Q: What does r2SCAN-D4//ωB97X-D3(BJ) give for gaseous c-C3F6O (name: hexafluoropropylene oxide) (remark: not checked against measurements)?
A: The adiabatic IE with rearrangement upon ionization is 10.41 eV, the adiabatic EA (anion rearranges during geometry optimization) is 2.04 eV and the vertical photodetachment energy of the anion in its rearranged form is 4.60 eV.

Q: What does PBEsol + a wind-force scattering model give for the hop of a single Sb impurity into an adjacent Nb vacancy in niobium (Im-3m) (jump vector (0.5, 0.5, 0.5) in fractional coordinates, jump length 2.86 Å) (remark: the same calculation in r2SCAN missed its lab check; its sign is often wrong in transition metals)?
A: The electron-wind coefficient K = Z*_wind ρ for current along the jump (negative for a push along the electron flow) is 94 μΩ cm.

Q: What does r2SCAN+rVV10 give for a vacuum-separated ZrO2 (100) slab containing 6 cation planes and constructed from the antipolar orthorhombic structure (space group Pbca) (indices for (a, b, c) = (10.1, 5.3, 5.1) Å, 1 HF(ads) per 27 Å² on each side) (remark: not checked against measurements)?
A: The mean nearest-neighbor cation–anion distance in cation layer 1 from the surface (two-face average) is 2.098 Å, the mean nearest-neighbor cation–anion distance in cation layer 2 from the surface (two-face average) is 2.149 Å and the mean nearest-neighbor cation–anion distance in cation layer 3 from the surface (two-face average) is 2.152 Å.

Q: What does optB88-vdW//rev-vdW-DF2 give for C54-TiSi2(111), Si-terminated: cyclo[CCHCHCHCHCH]* → cyclo[CCCHCHCHCH]* + H* (remark: not checked against measurements)?
A: The ΔE_rxn (species adsorbed separately) is -0.10 eV.

Q: What does scalar-relativistic CCSD(T) give for the Ge–Ru pair (neutral atoms, isolated) (lowest electronic state found, relative to the separated-atom limit) (remark: not checked against measurements)?
A: The potential energy of interaction with the atoms 0.9 Å apart is 241.3 eV, the potential energy of interaction with the atoms 1 Å apart is 152.7 eV, the potential energy of interaction with the atoms 1.1 Å apart is 96.34 eV, the potential energy of interaction with the atoms 1.2 Å apart is 59.76 eV, the potential energy of interaction with the atoms 1.3 Å apart is 36.26 eV and the potential energy of interaction with the atoms 1.4 Å apart is 21.30 eV.

Q: What does r2SCAN ΔSCF on HSE06 geometries give for a Zn atom (bonded to 2 O at 1.92 to 2.04 Å and 1 In at 2.60 Å; 1.5 Å from the defect's centre; 2.5 Å into the amorphous In3GaZn2O8 from the interface) at an O vacancy (charge 0; 2.8 Å into the amorphous In3GaZn2O8 from the interface) in a stack of amorphous Al2O3 on amorphous In3GaZn2O8 (remark: atoms' shifts narrowly missed their lab check; one small model of the interface; includes a wider rearrangement of the stack)?
A: The Zn 2p core-level shift relative to the same atom in the defect-free structure is 0.00 eV.

Task: estimate the hybrid DFT (HSE06) result for holes self-trapped as a peroxide in the +2 charge state in amorphous indium gallium oxide (In:Ga atomic ratio 1:1) (on atoms up to a few Å from an O site at the VB top, whose original bonds to In measured 2.04, 2.10 and 2.11 Å, Fermi level at the CB bottom, compared with the defect-free film) (remark: a learned potential made the glass; not checked against measurements, and a related check on crystals missed; one site in one model).
Answer: ΔEf (charge +2) 3.18 eV

Q: What does r2SCAN+rVV10 give for a C atom (bonded to 3 H and Si; one of 4 alike) of intact adsorbed SiMe4 on bare RuAl(110) surface (adsorbate coverage of 1.00 per nm²)?
A: The internuclear distance of the carbon-hydrogen bond is 1.09 Å, the internuclear distance of the carbon-silicon bond is 1.87 Å and the vertical position with respect to the top non-H surface atom prior to adsorption is 5.7 Å.

Task: estimate the PBEsol ΔSCF on r2SCAN+rVV10 geometries result for a C atom (in C10H8Ru; bonded to H, 2 C and Ru; C-C 1.42 to 1.45 Å, C-Ru 2.21 Å; one of 4 alike) of reacted RuCp2 (split into C10H8Ru (on Ir) and 2 × H (on Ir)) on adsorbate-free Ir (111) facet (adsorbate coverage of 0.98 per nm²) (remark: not checked against measurements; other products may be lower).
Answer: ΔBE(C 1s) vs. C bonded to H, 2 C and Ru in RuCp2(g) after adding Φ of the adsorbate-free surface -0.09 eV

Q: What does CCSD(T)//PBE0-D3(BJ) give for the gas-phase reaction ZnHEt → Zn + C2H6 (remark: not checked against measurements)?
A: The enthalpy of reaction at 298 K is -36.2 kJ/mol.

Q: What does DFT (r2SCAN) give for a Zn atom (bonded to 4 O at 1.95 to 2.05 Å) (the lower in coupling of 2 such) in non-crystalline In–Ga–Zn oxide with [In]:[Ga]:[Zn] = 1:1:2 (defect-free quenched configuration #1) (remark: such values missed their lab check; a learned potential made the glass)?
A: The ⁶⁷Zn quadrupole coupling C_Q (eQV_zz/h) is -17.9 MHz and the ηQ is 0.09.

Task: estimate the ωB97M-V//ωB97X-D3(BJ) result for gaseous Sr(O2CH) (name: (formato)strontium).
Answer: cation relaxation energy (E_relaxed − E_neutral geometry) -0.12 eV and energy of the relaxed anion relative to the anion at the neutral geometry -0.04 eV

Q: What does DFT (r2SCAN) give for migration of the As_N–V_N pair in c-boron nitride (path: the lowest for long-range travel, charge +1) (remark: not checked against measurements)?
A: The diffusion energy barrier is 7.20 eV, the migration volume ΔVm = ∂Em/∂P is 3.9 Å3, the strain derivative of the migration barrier for biaxial strain in the (001) plane (tensile positive), minimum over orientations is -391 meV/%, the dE_m/dε for in-plane biaxial strain, (001) plane (ε > 0 in tension, max. over orientations) is 237 meV/%, the lowest (signed) strain coefficient of the migration energy among orientations, under uniaxial tension along [110] is -255 meV/% and the upper limit over orientations of the slope of hopping barrier versus tensile strain, uniaxial loading along [110] is 148 meV/%.

Q: What does DFT (r2SCAN) give for interstitial H in amorphous In-Ga-Zn oxide (In:Ga:Zn = 10:1:1) (charge -1, as a hydroxyl whose O is bonded to Ga at 2.01 Å, In at 2.12 Å, In at 2.49 Å, with the next O 1.56 Å from H) (remark: a learned potential made the glass; this method's wavenumbers just missed their lab check)?
A: The harmonic O–H bond-stretching wavenumber is 2984 cm⁻¹, the O–H bond length is 0.998 Å and the QTAIM charge of H is 0.62 e.

Task: estimate the scalar-relativistic r2SCAN result for an isolated pair of neutral S and Rh atoms (lowest electronic state found, spin-unrestricted).
Answer: net unpaired electron count at an internuclear distance of 0.25 Å 3, net unpaired electron count at an internuclear distance of 0.35 Å 1, net unpaired electron count at an internuclear distance of 0.4 Å 1, net unpaired electron count at an internuclear distance of 0.45 Å 1, net unpaired electron count at an internuclear distance of 0.5 Å 1 and net unpaired electron count at an internuclear distance of 0.6 Å 1

Task: estimate the ωB97X-D3(BJ) result for gaseous SnMe3(NHtBu)⁺ (doublet, cation of: (tert-butylamido)trimethyltin).
Answer: zero point energy (ZPE) 6.729 eV

Task: estimate the DFT (LDA) result for zinc blende GaN doped with 4.17% Sb on the cation sites (zero external stress, random alloy modelled by one Ga46Sb2N48 SQS) (remark: not checked against measurements).
Answer: a lattice parameter 4.487 Å

Task: estimate the DFT-PBEsol result for randomly placed Ni atoms on Si sites in NiSi (Pnma) (12.0 per 100 lattice sites, or 24% of the Si sites) (remark: the lattice partly rebuilt itself on relaxing; a cell changed shape, which a film might not allow).
Answer: closest Si···Si contact 2.45 Å, minimum Si–Ni nearest-neighbor distance 2.20 Å and closest Ni···Ni contact 2.33 Å

Q: What does r2SCAN+rVV10 give for germanium-doped wurtzite GaN (6.25% of the cation sites) with 2.08% compensating cation vacancies (zero external stress, random alloy modelled by one Ga44Ge3N48 SQS) (remark: not checked against measurements)?
A: The k_t² is 1.8 %.

Q: What does DD-RSH-CAM give for the point defect Ga_Pb in tetragonal lead titanate (remark: this method missed its lab check)?
A: The highest stable charge state is 1 e and the lowest value of q among the stable charge states is -1 e.

Q: What does DFT (r2SCAN) give for HfO2 (Pca2₁) doped with Ce at 12.5% of the cation sublattice ((001) film, biaxial strain ε = +2%, one quasi-random cation arrangement in a Hf28Ce4O64 cell) (remark: not checked against measurements)?
A: The a lattice parameter is 5.395 Å, the b is 5.187 Å and the c is 5.064 Å.

Q: What does transition-state theory on rev-vdW-DF2//r2SCAN+rVV10 give for the reaction F* + aniline → NHPh* + HF on TiN(111) fully covered by F atoms sitting where the next N layer would be (at a gas pressure of 10 Pa, in a 0.93 nm² simulation cell) (remark: this method missed its lab check on sticking probabilities)?
A: The log10 of the site-normalized net reaction rate in s⁻¹ at 150 °C, with competing channels neglected is -24.7, the log10 of the site-normalized net reaction rate in s⁻¹ at 250 °C, with competing channels neglected is -20.2, the log10 of the site-normalized net reaction rate in s⁻¹ at 350 °C, with competing channels neglected is -17.1 and the log10 of the site-normalized net reaction rate in s⁻¹ at 450 °C, with competing channels neglected is -14.8.

Q: What does r2SCAN+rVV10 give for the reaction AlH3(NMe3) → AlH2(NMe3)* + H* (AlH3(NMe3) = trihydrido(trimethylamine)aluminium) at a full inhibitor layer of aniline (bound by aniline → C6H6N* + ½ H2; 1.9 per nm²) on bare (0001) face of ruthenium (supercell area of 1.57 nm²)?
A: The r‡(Al–H) for the reacting atoms is 2.38 Å and the r‡(H–Ru) for the reacting atoms is 1.69 Å.

Q: What does DFT-PBEsol give for the Mo monomer on Cu(111) with a quarter of the first-layer atoms replaced by Ir (remark: the same calculation in r2SCAN+rVV10 missed its lab check on metal adatoms; the adatom is metastable, as it's lower once it enters or rearranges the surface; the added element's arrangement is assumed)?
A: The Ead, free-atom reference (negative for exothermic adsorption) is -4.114 eV.